Computed values

- Mn ad-cluster of 2 atoms on W(110), energetically preferred flat adsorption geometry: r2SCAN+rVV10 shortest Mn-Mn distance within the cluster 2.82 Å, shortest distance to a surface W atom 2.58 Å, net Bader charge on the cluster 0.50 e, net Hirshfeld spin moment on the cluster 8.4 μB, adhesion energy against the free cluster frozen in this shape (positive if bound) 6.68 eV
- a 2-atom Mn cluster on bare TiN(111), ending in Ti, lowest flat-lying form: DFT (PBEsol) (remark: the slab's magnetism may be an artefact) shortest Mn-Mn distance within the cluster 2.33 Å, shortest distance to a surface Ti atom 2.36 Å, net Bader charge on the cluster -1.04 e, net Hirshfeld spin moment on the cluster 5.8 μB, adhesion energy against the free cluster frozen in this shape (positive if bound) 6.36 eV